r²SCAN predicts that Ca4IrRhAg2N2 (#139) has a formation energy of -0.63 eV per atom.
PBEsol predicts that MgHgS2 (R-3m) has a formation energy of -0.77 eV per atom.
r2SCAN+D3(BJ)-ATM predicts that RbMgAs3O6 (#146) has a formation energy of -1.65 eV per atom.
HSE06 predicts that TaNiGe2 (#123) has a formation energy of 0.04 eV per atom.
r²SCAN gives magnesium metagermanate (MgGeO3) (#155) a formation energy of -2.28 eV per atom. Measurements on MgGeO3 (phase not stated) find a formation enthalpy of -1208.3 kJ/mol, or -2.5046 eV/atom (298 K).
MACE-MPA-0 (machine-learned potential) gives Na2TlTaSe4 (#121) a formation energy of -0.87 eV per atom.
SevenNet-0 (machine-learned potential) gives CoNi2Pt3Cu6 (#12) a formation energy of -0.02 eV per atom.
MACE-MPA-0 (machine-learned potential) gives Pd8SnGe (C2/m) a formation energy of -0.29 eV per atom.